DFT results

When ordered Sn₀.₅Ge₀.₅O₂ [P-42₁m, No. 113] is calculated with r2SCAN, the lowest optical phonon at the zone centre (negative if imaginary) is 134.8 cm⁻¹, the mean lattice thermal conductivity at 300 K is 23.66 W/(m K), the lattice thermal conductivity across the c axis at 300 K is 20.69 W/(m K), the lattice thermal conductivity along the c axis at 300 K is 29.59 W/(m K) and the mean lattice thermal conductivity at 300 K with a single isotope of each element is 24.59 W/(m K).
When the cadmium strontium oxide Cd₄SrO₅ [I4/m, No. 87] is calculated with PBEsol, the lowest optical phonon at the zone centre (negative if imaginary) is 106.4 cm⁻¹.